ZrGeO<sub>4</sub>, (001)-cut slab, ≈10 Å thick, O → S substitution at the outermost O sites / PBEsol / calculated lowest direct bandgap: 1.554 eV